* CaNiAlSi2 (I-4m2), on the lattice of CaPdAlSi2: r²SCAN avg. NN distance rNN 2.602 Å, avg. NN distance at the Ni site (4 neighbors) 2.477 Å
* rhombohedral Zn2Pb3S2Se3 (R3m), fixed Pb3Sn2S2Se3 cell: r²SCAN avg. NN distance rNN 2.728 Å, avg. NN distance at the Zn site (6 neighbors) 2.936 Å
* orthorhombic SnCdPAs (I2_12_12_1), +2% (100) biaxial strain, out-of-plane dimension fixed: r²SCAN avg. NN distance rNN 2.601 Å, min. P–1NN distance 2.570 Å, longest center-to-vertex distance in the P coordination polyhedron 2.621 Å
* hexagonal Hf3CN2 (P-62m), fixed Nb3CN2 cell: r²SCAN avg. NN distance rNN 2.239 Å, avg. NN distance at the Hf site (6 neighbors) 2.240 Å
* Rh2Cu (I4/mmm), on the lattice of Au2Cu: r²SCAN avg. NN distance rNN 2.739 Å, avg. NN distance at the Rh site (12 neighbors) 2.788 Å
* ZnTe (F-43m), +2.25% shear strain between [001] and [110]: r²SCAN avg. NN distance rNN 2.638 Å, min. Te–1NN distance 2.638 Å, longest center-to-vertex distance in the Te coordination polyhedron 2.658 Å
* orthorhombic Au3W (Pmmm), fixed WPt3 cell: r²SCAN avg. NN distance rNN 2.721 Å, avg. NN distance at the Au site (12 neighbors) 2.787 Å
* ZnInF6 (R-3), +1.8% shear strain between [0001] and [1-100]: r²SCAN avg. NN distance rNN 1.947 Å, min. Zn–1NN distance 1.923 Å, longest center-to-vertex distance in the Zn coordination polyhedron 1.945 Å